Relaxed structures from a DFT study of an O vacancy near the interface of SiO2 on the polar faces of 4H-SiC (model 3)

They can include metastable forms and reference structures, such as a clean host or a free molecule. Learned potentials proposed many of the starting structures, and made any amorphous part.

A periodic cell (C91H8O61Si119, charge +1, net moment 1 μB), relaxed in r2SCAN:
279
Lattice="11.0972 0 0 -0.4268 11.089 0 -0.2774 0.1456 26.3739" pbc="T T T"
C 4.111 4.504 0.601
C 3.274 7.488 0.571
C 0.04 0.055 0.735
C 8.031 0.795 0.653
C 5.027 1.529 0.694
C 1.961 2.186 0.748
C 10.131 3.013 0.716
C 7.124 3.77 0.651
C 1.154 5.222 0.739
C 6.313 6.713 0.747
C 5.505 9.652 0.661
C 9.297 5.967 0.77
C 0.335 8.172 0.783
C 8.513 8.985 0.809
C 2.415 10.412 0.83
Si 3.717 2.756 1.231
Si 9.774 1.264 1.259
Si 6.737 2.031 1.296
Si 0.728 3.498 1.327
Si 8.845 4.242 1.297
Si 5.845 4.986 1.291
Si 2.863 5.745 1.26
Si 8.032 7.204 1.329
Si 5.013 7.945 1.283
Si 4.189 10.888 1.274
Si -0.105 6.455 1.355
Si 2.032 8.658 1.361
Si 10.233 9.447 1.395
Si 7.176 10.188 1.35
Si 1.627 0.544 1.61
C 9.739 1.271 3.192
C 6.737 2.019 3.19
C 3.733 2.757 3.163
C 0.757 3.493 3.224
C 8.862 4.231 3.201
C 5.867 4.976 3.187
C 2.893 5.727 3.175
C -0.089 6.453 3.243
C 8.027 7.211 3.22
C 5.019 7.937 3.187
C 7.176 10.16 3.228
C 4.178 10.884 3.193
C 2.05 8.661 3.253
C 10.188 9.421 3.277
C 1.625 0.538 3.403
Si 6.313 0.294 3.838
Si 8.451 2.504 3.826
Si 5.449 3.25 3.813
Si 2.469 3.996 3.822
Si 10.574 4.729 3.85
Si 7.588 5.468 3.826
Si 4.595 6.211 3.823
Si 6.736 8.428 3.836
Si 3.355 1.042 3.878
Si 0.322 1.787 3.898
Si 1.62 6.938 3.863
Si 9.738 7.69 3.87
Si 3.755 9.163 3.851
Si 0.78 9.88 3.936
Si 8.891 10.648 3.862
C 6.322 0.285 5.739
C 8.458 2.5 5.734
C 5.464 3.243 5.722
C 2.482 3.987 5.734
C 7.599 5.462 5.731
C 4.608 6.205 5.728
C 6.744 8.419 5.738
C 3.349 1.033 5.771
C 0.341 1.775 5.786
C 10.592 4.726 5.752
C 1.631 6.938 5.761
C 9.741 7.683 5.768
C 3.762 9.162 5.753
C 0.782 9.89 5.815
C 8.889 10.638 5.763
Si 5.889 4.971 6.345
Si 1.633 0.541 6.401
Si 9.734 1.273 6.382
Si 6.748 2.009 6.351
Si 3.764 2.76 6.368
Si 0.778 3.5 6.383
Si 8.886 4.229 6.356
Si 2.909 5.707 6.371
Si -0.073 6.45 6.384
Si 8.03 7.187 6.36
Si 5.039 7.925 6.364
Si 2.064 8.657 6.401
Si 10.165 9.404 6.405
Si 7.179 10.14 6.367
Si 4.195 10.882 6.378
C 6.757 1.999 8.247
C 8.904 4.226 8.25
C 5.894 4.966 8.24
C 1.635 0.537 8.306
C 9.749 1.265 8.269
C 3.765 2.752 8.26
C 0.791 3.492 8.284
C 2.911 5.703 8.272
C -0.06 6.452 8.284
C 8.043 7.183 8.251
C 5.044 7.918 8.259
C 2.067 8.657 8.295
C 10.174 9.403 8.304
C 7.189 10.13 8.267
C 4.195 10.876 8.269
Si 7.187 3.735 8.843
Si 8.05 0.767 8.882
Si 5.04 1.518 8.879
Si 2.073 2.265 8.924
Si 10.181 2.982 8.889
Si 4.187 4.469 8.889
Si 1.21 5.212 8.919
Si 9.328 5.959 8.881
Si 6.338 6.693 8.867
Si 3.342 7.42 8.91
Si 0.361 8.175 8.935
Si 8.47 8.895 8.913
Si 5.479 9.641 8.886
Si 2.493 10.382 8.912
Si -0.505 11.129 8.931
C 7.199 3.734 10.714
C 8.065 0.756 10.781
C 5.042 1.513 10.776
C 10.193 2.968 10.792
C 4.184 4.465 10.791
C 1.21 5.202 10.84
C 9.35 5.957 10.772
C 6.351 6.692 10.752
C 3.342 7.41 10.819
C 8.483 8.879 10.828
C 5.486 9.634 10.78
C 2.499 10.38 10.814
C 2.085 2.262 10.852
C 0.372 8.183 10.858
C -0.501 11.129 10.858
Si 6.771 2.006 11.309
Si 8.913 4.225 11.325
Si 5.911 4.966 11.319
Si 1.651 0.526 11.429
Si 8.055 7.134 11.435
Si 5.063 7.901 11.391
Si 7.2 10.117 11.4
Si 4.214 10.869 11.398
Si 9.74 1.276 11.478
Si 3.807 2.757 11.476
Si 0.78 3.474 11.454
Si 2.914 5.687 11.463
Si -0.053 6.453 11.456
Si 2.094 8.661 11.468
Si 10.17 9.402 11.492
C 6.781 1.982 13.126
C 8.947 4.23 13.149
C 5.894 4.972 13.144
C 1.673 0.522 13.322
C 5.072 7.873 13.271
C 7.194 10.098 13.281
C 4.242 10.862 13.292
C 0.768 3.467 13.415
C 2.913 5.679 13.409
C -0.024 6.46 13.369
C 8.061 7.088 13.37
C 2.131 8.674 13.401
C 10.169 9.418 13.439
C 9.724 1.294 13.539
C 3.841 2.76 13.483
Si 6.376 0.315 13.788
Si 3.423 0.991 13.924
Si 0.401 1.716 13.943
Si 8.333 2.652 13.925
Si 5.704 3.288 13.918
Si 10.542 4.752 13.899
Si 7.577 5.255 13.895
Si 4.671 6.138 13.868
Si 6.783 8.338 13.854
Si 2.48 3.956 14.035
Si 1.677 6.965 14.028
Si 9.749 7.65 14.008
Si 3.895 9.139 13.978
Si 0.817 9.885 13.96
Si 8.823 10.621 14.051
C 7.205 3.735 15.142
O 6.475 0.528 15.405
O 10.185 4.908 15.503
O 4.81 5.955 15.489
H 9.749 7.653 15.49
O 6.744 8.253 15.48
O 3.375 0.77 15.566
O 4.248 9.125 15.62
O 0.924 10.039 15.618
O 2.176 3.881 15.696
O 1.727 7.157 15.672
O 8.495 10.646 15.688
O 0.94 1.51 15.858
H 7.196 3.751 16.227
Si 2.063 0.209 16.316
Si 5.591 8.741 16.507
Si 7.135 11.1 16.486
Si 1.381 2.922 16.754
Si 10.475 4.903 17.084
Si 4.689 6.076 17.088
Si 1.807 6.791 17.249
O -0.066 3.38 17.337
O 6.324 9.948 17.308
O 7.909 1.241 17.457
O 5.266 7.531 17.52
O 0.619 5.782 17.554
O 3.165 6.001 17.569
O 5.445 4.845 17.778
O 1.982 11.068 17.849
O 9.269 5.505 17.968
O 1.663 7.948 18.375
Si 7.569 1.724 18.946
O 6.996 3.235 19.017
Si 5.653 4.122 19.207
Si 9.484 6.282 19.411
O 10.371 7.655 19.386
Si 2.3 10.687 19.419
O 6.464 0.752 19.632
O 4.387 3.184 19.601
Si 0.758 8.239 19.719
O 3.65 9.772 19.672
O 8.957 1.641 19.775
O 8.011 6.71 19.896
O 0.986 9.849 19.905
O 2.883 1.032 20.158
O 10.255 5.166 20.314
O 5.856 5.259 20.336
O 5.677 7.918 20.378
Si 6.618 6.638 20.719
Si 3.762 2.253 20.788
Si 4.581 9.038 20.832
Si 6.201 0.65 21.241
O 1.18 7.588 21.152
Si 9.007 1.679 21.389
O 4.974 1.615 21.647
O 5.412 10.208 21.595
O 2.866 3.145 21.774
Si 10.252 4.518 21.799
O 7.548 1.205 21.949
O 9.383 3.164 21.852
O 3.59 8.297 21.857
O 10.092 0.646 21.976
O 2.761 5.778 22.071
O 7.004 6.547 22.296
Si 2.357 7.339 22.252
O 0.621 4.265 22.405
Si 2.222 4.353 22.625
O 9.48 5.571 22.715
O 8.76 9.633 23.246
Si 8.113 6.061 23.37
Si 9.504 11.06 23.431
O 2.001 7.633 23.839
O -0.12 11.051 24.093
O 2.609 4.272 24.21
O 8.618 7.282 24.282
O 9.018 0.825 24.444
O 7.562 4.997 24.419
Si 8.059 8.759 24.415
O 6.452 8.664 24.509
O 7.185 2.465 24.636
O 5.176 4.025 24.617
O 4.076 6.403 24.736
O 3.963 9.112 24.654
O 5.932 11.142 24.655
Si 3.168 7.736 25.026
Si 3.868 4.824 25.104
Si 7.587 1.012 25.172
Si 6.69 3.879 25.169
Si 5.374 9.701 25.177
Si 0.83 0.398 25.552
O 1.375 1.97 25.699
O 8.565 9.432 25.786
O 1.749 10.547 25.777
H 4.752 1.658 25.968
H 9.894 3.178 25.991
H 0.827 5.36 26.014
H 6.058 6.856 26.026
H 9.055 6.133 26.053
H 0.057 8.329 26.059

A periodic cell (C91H8O61Si119, charge +2), relaxed in r2SCAN:
279
Lattice="11.0972 0 0 -0.4268 11.089 0 -0.2774 0.1456 26.3739" pbc="T T T"
C 4.128 4.497 0.593
C 3.274 7.484 0.579
C 0.04 0.05 0.733
C 8.034 0.786 0.659
C 5.033 1.523 0.686
C 1.963 2.182 0.739
C 10.132 3.008 0.717
C 7.139 3.763 0.665
C 1.157 5.217 0.733
C 6.315 6.706 0.746
C 5.511 9.643 0.664
C 9.301 5.962 0.783
C 0.334 8.168 0.78
C 8.511 8.984 0.81
C 2.416 10.407 0.826
Si 3.72 2.75 1.217
Si 9.774 1.259 1.258
Si 6.741 2.025 1.294
Si 0.729 3.493 1.319
Si 8.852 4.238 1.308
Si 5.854 4.979 1.291
Si 2.868 5.737 1.25
Si 8.033 7.201 1.326
Si 5.015 7.938 1.285
Si 4.191 10.881 1.265
Si -0.102 6.451 1.353
Si 2.029 8.655 1.36
Si 10.232 9.443 1.39
Si 7.175 10.182 1.357
Si 1.627 0.541 1.603
C 9.733 1.268 3.19
C 6.732 2.015 3.19
C 3.728 2.754 3.154
C 0.751 3.49 3.218
C 8.859 4.229 3.207
C 5.865 4.973 3.185
C 2.889 5.722 3.168
C -0.093 6.451 3.242
C 8.021 7.209 3.219
C 5.015 7.933 3.188
C 7.169 10.156 3.232
C 4.173 10.881 3.187
C 2.043 8.658 3.251
C 10.18 9.418 3.273
C 1.618 0.536 3.398
Si 6.306 0.291 3.833
Si 8.445 2.501 3.823
Si 5.443 3.248 3.804
Si 2.463 3.992 3.81
Si 10.57 4.727 3.845
Si 7.583 5.467 3.823
Si 4.589 6.206 3.815
Si 6.729 8.424 3.832
Si 3.748 9.161 3.843
Si 3.349 1.04 3.866
Si 0.315 1.784 3.889
Si 1.615 6.934 3.854
Si 9.73 7.688 3.863
Si 0.771 9.878 3.927
Si 8.884 10.645 3.857
C 6.31 0.284 5.736
C 8.445 2.501 5.733
C 5.452 3.244 5.715
C 2.468 3.985 5.723
C 10.579 4.725 5.749
C 7.587 5.464 5.73
C 4.595 6.203 5.722
C 6.731 8.417 5.736
C 3.748 9.16 5.747
C 3.336 1.032 5.762
C 0.326 1.775 5.778
C 1.617 6.936 5.756
C 9.726 7.682 5.765
C 0.766 9.888 5.808
C 8.876 10.636 5.76
Si 6.734 2.01 6.339
Si 3.75 2.76 6.35
Si 8.872 4.231 6.348
Si 5.876 4.971 6.336
Si 1.617 0.54 6.383
Si 9.721 1.272 6.372
Si 0.764 3.499 6.369
Si 2.894 5.705 6.355
Si -0.09 6.449 6.373
Si 8.016 7.187 6.357
Si 5.025 7.923 6.351
Si 2.047 8.655 6.387
Si 10.15 9.403 6.396
Si 7.165 10.138 6.358
Si 4.18 10.881 6.364
C 6.736 2.005 8.238
C 3.746 2.754 8.244
C 8.882 4.232 8.248
C 5.877 4.97 8.238
C 1.611 0.536 8.29
C 9.727 1.264 8.263
C 0.769 3.493 8.275
C 2.891 5.703 8.257
C -0.086 6.453 8.278
C 8.022 7.186 8.258
C 5.024 7.918 8.251
C 2.041 8.656 8.287
C 10.152 9.403 8.302
C 7.169 10.127 8.262
C 4.175 10.876 8.257
Si 7.168 3.738 8.836
Si 8.023 0.767 8.862
Si 5.019 1.521 8.853
Si 2.053 2.261 8.896
Si 10.154 2.984 8.872
Si 4.167 4.471 8.867
Si 1.187 5.219 8.896
Si 9.305 5.962 8.881
Si 6.316 6.697 8.862
Si 3.32 7.42 8.884
Si 0.332 8.173 8.922
Si 8.451 8.898 8.912
Si 5.456 9.642 8.868
Si 2.467 10.386 8.886
Si 10.57 11.128 8.92
C 7.175 3.741 10.719
C 8.023 0.755 10.756
C 5.016 1.52 10.75
C 2.063 2.257 10.82
C 10.156 2.971 10.774
C 4.162 4.469 10.772
C 1.182 5.214 10.815
C 9.317 5.965 10.794
C 6.322 6.702 10.763
C 3.313 7.412 10.793
C 8.46 8.885 10.846
C 5.454 9.636 10.769
C 2.466 10.383 10.789
C 0.334 8.179 10.861
C -0.532 11.129 10.854
Si 6.74 2.006 11.288
Si 8.889 4.228 11.326
Si 5.883 4.97 11.311
Si 1.621 0.527 11.417
Si 9.688 1.271 11.448
Si 3.78 2.758 11.436
Si 0.758 3.475 11.387
Si 2.89 5.69 11.424
Si 5.021 7.909 11.368
Si 2.057 8.663 11.414
Si 7.166 10.124 11.385
Si 4.18 10.881 11.354
Si -0.081 6.449 11.457
Si 8.02 7.149 11.452
Si 10.151 9.41 11.509
C 6.736 1.987 13.112
C 5.868 4.981 13.143
C 8.924 4.241 13.181
C 1.633 0.533 13.319
C 0.752 3.458 13.291
C 5.009 7.885 13.285
C 2.081 8.671 13.329
C 7.15 10.103 13.271
C 4.193 10.886 13.256
C 9.651 1.281 13.438
C 3.817 2.771 13.439
C 2.891 5.678 13.369
C -0.054 6.447 13.436
C 8.007 7.112 13.425
C 10.161 9.424 13.508
Si 6.335 0.323 13.769
Si 10.567 4.697 13.827
Si 3.803 9.169 13.823
Si 3.364 1.031 13.906
Si 0.309 1.717 13.877
Si 8.296 2.633 13.901
Si 5.666 3.291 13.9
Si 2.454 3.948 13.945
Si 7.537 5.261 13.913
Si 4.633 6.129 13.867
Si 6.71 8.374 13.861
Si 1.688 6.968 14.003
Si 0.837 9.911 13.997
Si 8.78 10.631 14.039
Si 9.712 7.654 14.053
C 7.171 3.718 15.142
O 6.408 0.507 15.398
O 4.788 5.949 15.492
H 9.702 7.593 15.54
O 6.474 8.359 15.485
O 3.418 0.832 15.55
O 0.384 1.787 15.558
O 2.127 3.838 15.609
O 10.557 4.388 15.613
O 1.93 7.211 15.627
O 1.269 9.959 15.626
O 3.949 9.399 15.711
O 8.417 10.625 15.675
Si 0.741 3.216 16.143
H 7.149 3.704 16.228
Si 2.654 10.515 16.256
Si 7.077 11.105 16.485
Si 5.411 8.836 16.581
Si 4.604 6.048 17.087
Si 1.857 6.802 17.195
Si 10.532 4.904 17.285
O 0.442 6.1 17.318
O 6.195 10.007 17.353
O 7.895 1.217 17.462
O 3.073 5.803 17.518
O 4.952 7.606 17.491
O 0.246 3.522 17.657
O 5.494 4.955 17.832
O 2.749 10.645 17.816
O 9.284 5.461 18.097
O 1.833 7.902 18.373
Si 7.585 1.703 18.963
O 7.028 3.22 18.951
Si 5.726 4.142 19.22
O 10.518 7.666 19.405
Si 2.578 10.586 19.441
Si 9.612 6.314 19.521
O 4.469 3.209 19.621
O 6.504 0.727 19.681
Si 0.918 8.258 19.701
O 8.983 1.649 19.773
O 1.149 9.873 19.778
O 3.824 9.662 19.917
O 3.035 1.005 20.017
O 8.166 6.731 20.048
O 6.006 5.231 20.372
O 10.445 5.198 20.356
O 5.854 7.89 20.484
Si 3.833 2.225 20.758
Si 6.752 6.59 20.829
Si 4.771 8.964 21.045
O 1.377 7.668 21.138
Si 6.265 0.634 21.302
Si 9.047 1.711 21.39
O 4.992 1.553 21.664
O 2.897 3.089 21.733
O 5.589 10.185 21.738
O 9.419 3.209 21.818
Si 10.355 4.515 21.837
O 10.108 0.661 21.985
O 7.586 1.282 21.969
O 3.808 8.158 22.04
O 2.774 5.726 22.075
Si 2.464 7.302 22.299
O 7.079 6.443 22.402
O 0.684 4.173 22.471
Si 2.289 4.284 22.633
O 9.613 5.614 22.727
O 8.743 9.636 23.246
Si 8.244 6.021 23.443
Si 9.5 11.06 23.436
O 2.006 7.619 23.85
O -0.123 11.031 24.094
O 2.716 4.201 24.201
O 8.67 7.286 24.33
O 9.025 0.841 24.444
Si 8.059 8.751 24.421
O 7.79 4.896 24.475
O 6.452 8.62 24.508
O 5.292 4.159 24.591
O 7.129 2.427 24.653
O 4.069 6.419 24.739
O 3.959 9.12 24.674
O 5.96 11.104 24.65
Si 3.164 7.744 25.046
Si 3.927 4.836 25.102
Si 7.591 0.992 25.18
Si 6.764 3.878 25.186
Si 5.386 9.676 25.182
Si 0.827 0.391 25.548
O 1.371 1.964 25.692
O 8.537 9.456 25.785
O 1.746 10.54 25.774
H 4.763 1.651 25.96
H 9.888 3.178 25.992
H 0.825 5.357 26.007
H 6.055 6.851 26.025
H 9.062 6.12 26.068
H 0.057 8.325 26.055

A periodic cell (C91H8O61Si119), relaxed in r2SCAN:
279
Lattice="11.0972 0 0 -0.4268 11.089 0 -0.2774 0.1456 26.3739" pbc="T T T"
C 4.123 4.497 0.589
C 3.272 7.487 0.57
C 0.038 0.053 0.735
C 8.032 0.79 0.659
C 5.03 1.526 0.686
C 1.96 2.184 0.74
C 10.129 3.012 0.717
C 7.136 3.766 0.663
C 1.153 5.221 0.731
C 6.312 6.709 0.745
C 5.51 9.646 0.663
C 9.297 5.966 0.782
C 0.332 8.173 0.779
C 8.51 8.985 0.809
C 2.415 10.41 0.828
Si 3.717 2.753 1.221
Si 2.866 5.74 1.249
Si 9.772 1.263 1.262
Si 6.739 2.029 1.296
Si 0.726 3.498 1.323
Si 8.849 4.242 1.31
Si 5.85 4.982 1.29
Si 8.029 7.204 1.33
Si 5.011 7.941 1.284
Si 4.19 10.885 1.268
Si -0.105 6.456 1.355
Si 2.029 8.657 1.359
Si 10.229 9.446 1.394
Si 7.174 10.185 1.357
Si 1.625 0.544 1.607
C 9.73 1.274 3.19
C 6.728 2.02 3.188
C 3.724 2.759 3.153
C 0.747 3.496 3.217
C 8.855 4.234 3.206
C 5.86 4.978 3.183
C 2.885 5.728 3.164
C -0.097 6.457 3.24
C 8.017 7.214 3.218
C 5.01 7.939 3.184
C 2.04 8.663 3.248
C 7.166 10.162 3.23
C 4.17 10.886 3.186
C 10.177 9.423 3.273
C 1.615 0.541 3.398
Si 6.302 0.296 3.837
Si 8.441 2.507 3.828
Si 5.438 3.253 3.809
Si 2.459 3.998 3.815
Si 7.578 5.472 3.827
Si 4.584 6.212 3.818
Si 6.725 8.43 3.837
Si 3.744 9.166 3.847
Si 3.345 1.045 3.873
Si 0.312 1.79 3.896
Si 10.566 4.733 3.851
Si 1.611 6.94 3.859
Si 9.727 7.693 3.869
Si 0.768 9.883 3.933
Si 8.88 10.65 3.863
C 6.304 0.29 5.733
C 8.44 2.507 5.73
C 5.445 3.251 5.713
C 2.463 3.993 5.722
C 10.574 4.733 5.747
C 7.581 5.471 5.727
C 4.589 6.211 5.718
C 6.725 8.424 5.734
C 3.743 9.168 5.745
C 3.331 1.04 5.761
C 0.322 1.783 5.777
C 1.612 6.944 5.753
C 9.721 7.69 5.763
C 0.762 9.896 5.808
C 8.872 10.644 5.757
Si 6.728 2.017 6.346
Si 5.869 4.979 6.343
Si 1.612 0.548 6.397
Si 9.716 1.28 6.381
Si 3.743 2.768 6.361
Si 0.759 3.507 6.381
Si 8.867 4.238 6.356
Si 2.888 5.713 6.365
Si -0.094 6.457 6.383
Si 8.01 7.195 6.364
Si 5.018 7.93 6.359
Si 2.042 8.663 6.397
Si 10.145 9.411 6.406
Si 7.16 10.146 6.366
Si 4.175 10.889 6.373
C 6.728 2.012 8.232
C 3.736 2.764 8.245
C 8.875 4.24 8.242
C 5.867 4.98 8.233
C 5.016 7.926 8.249
C 1.606 0.547 8.292
C 9.721 1.274 8.26
C 0.763 3.503 8.273
C 2.884 5.712 8.256
C -0.091 6.463 8.276
C 8.015 7.196 8.252
C 2.036 8.665 8.286
C 10.146 9.414 8.299
C 7.163 10.137 8.258
C 4.168 10.885 8.255
Si 7.159 3.747 8.838
Si 10.991 0.052 8.935
Si 8.019 0.779 8.872
Si 5.01 1.532 8.865
Si 2.043 2.275 8.921
Si 10.15 2.994 8.886
Si 4.157 4.48 8.882
Si 1.181 5.226 8.915
Si 9.299 5.972 8.888
Si 6.311 6.706 8.869
Si 3.312 7.427 8.9
Si 0.327 8.185 8.933
Si 8.446 8.907 8.921
Si 5.451 9.65 8.874
Si 2.46 10.395 8.901
C 5.002 1.532 10.75
C 7.162 3.75 10.703
C 8.02 0.769 10.754
C 2.048 2.276 10.831
C 10.151 2.983 10.77
C 4.151 4.479 10.774
C 1.174 5.225 10.817
C 9.31 5.977 10.78
C 6.316 6.711 10.758
C 3.305 7.418 10.8
C 8.457 8.896 10.84
C 5.45 9.644 10.762
C 2.457 10.394 10.791
C 0.329 8.194 10.851
C -0.538 11.145 10.853
Si 6.729 2.018 11.291
Si 8.879 4.237 11.325
Si 5.873 4.977 11.316
Si 1.611 0.548 11.444
Si 0.74 3.496 11.445
Si 5.015 7.916 11.375
Si 2.049 8.671 11.433
Si 7.164 10.137 11.387
Si 4.174 10.889 11.358
Si 9.688 1.292 11.477
Si 3.762 2.773 11.471
Si 2.876 5.69 11.462
Si -0.088 6.463 11.469
Si 8.018 7.156 11.459
Si 10.151 9.427 11.517
C 6.725 1.999 13.104
C 8.9 4.252 13.142
C 5.856 4.989 13.136
C 4.194 10.887 13.242
C 1.626 0.558 13.322
C 0.713 3.495 13.322
C 5.008 7.893 13.278
C 2.074 8.677 13.344
C 7.151 10.116 13.262
C 9.65 1.305 13.444
C 3.795 2.785 13.446
C 2.877 5.674 13.394
C -0.067 6.472 13.387
C 8.006 7.122 13.416
C 10.159 9.447 13.494
Si 6.331 0.334 13.757
Si 3.801 9.172 13.832
Si 3.361 1.04 13.895
Si 8.293 2.656 13.891
Si 5.643 3.298 13.901
Si 10.518 4.734 13.912
Si 7.535 5.257 13.905
Si 4.619 6.131 13.864
Si 6.713 8.383 13.85
Si 0.309 1.78 13.988
Si 1.658 6.956 14.009
Si 9.721 7.67 14.041
Si 0.836 9.941 14.002
Si 8.787 10.659 14.033
Si 2.386 3.936 14.083
C 7.152 3.725 15.126
O 6.413 0.516 15.384
O 3.489 0.798 15.523
O 10.146 4.838 15.51
O 4.838 5.986 15.485
H 9.719 7.652 15.524
O 6.489 8.381 15.471
O 0.41 1.738 15.585
O 1.834 7.148 15.643
O 1.275 9.962 15.632
O 2.091 3.801 15.674
O 3.956 9.373 15.69
O 8.415 10.621 15.667
H 7.162 3.727 16.211
Si 2.652 10.527 16.259
Si 7.08 11.11 16.468
Si 5.418 8.842 16.566
Si 1.329 2.541 16.814
Si 10.501 4.779 17.095
Si 4.661 6.056 17.08
Si 1.842 6.673 17.198
O 6.192 10.021 17.339
O 7.892 1.219 17.452
O -0.06 3.336 17.473
O 0.553 5.831 17.469
O 3.153 5.803 17.522
O 5.019 7.609 17.5
O 5.559 4.959 17.823
O 2.852 10.57 17.813
O 9.319 5.454 18.02
O 1.831 7.843 18.329
Si 7.611 1.697 18.951
O 7.056 3.212 18.984
Si 5.752 4.141 19.208
Si 9.649 6.252 19.411
O 10.536 7.636 19.387
Si 2.606 10.554 19.419
O 4.499 3.205 19.62
Si 0.938 8.216 19.648
O 6.533 0.714 19.679
O 1.178 9.835 19.74
O 9.001 1.617 19.773
O 3.839 9.621 19.933
O 3.085 0.954 20.042
O 8.208 6.691 19.997
O 6.016 5.231 20.371
O 10.445 5.184 20.355
O 5.912 7.892 20.482
Si 3.862 2.206 20.736
Si 6.81 6.577 20.784
Si 4.806 8.941 21.039
O 1.419 7.656 21.107
Si 6.287 0.622 21.293
Si 9.062 1.701 21.38
O 5.03 1.56 21.662
O 2.928 3.061 21.732
O 5.602 10.176 21.744
O 9.421 3.197 21.824
Si 10.368 4.5 21.812
O 10.132 0.663 21.993
O 7.612 1.25 21.978
O 3.861 8.114 22.045
O 2.794 5.704 22.072
Si 2.492 7.285 22.265
O 0.7 4.138 22.446
O 7.138 6.438 22.368
Si 2.302 4.258 22.609
O 9.66 5.57 22.776
O 8.744 9.64 23.248
Si 8.275 6.013 23.427
Si 9.505 11.062 23.433
O 2.027 7.611 23.825
O -0.122 11.021 24.103
O 2.716 4.191 24.191
O 8.688 7.285 24.32
Si 8.067 8.745 24.416
O 9.037 0.836 24.456
O 7.77 4.922 24.48
O 6.459 8.619 24.514
O 5.286 4.137 24.596
O 7.151 2.435 24.654
O 4.079 6.41 24.743
O 3.966 9.118 24.672
O 5.966 11.107 24.654
Si 3.169 7.738 25.027
Si 3.921 4.826 25.093
Si 7.599 0.996 25.179
Si 6.765 3.884 25.183
Si 5.392 9.677 25.18
Si 0.825 0.392 25.552
O 1.366 1.966 25.693
O 8.542 9.449 25.784
O 1.748 10.546 25.776
H 4.761 1.655 25.96
H 9.885 3.181 25.992
H 0.821 5.359 26.006
H 6.055 6.853 26.024
H 9.056 6.126 26.067
H 0.052 8.329 26.055
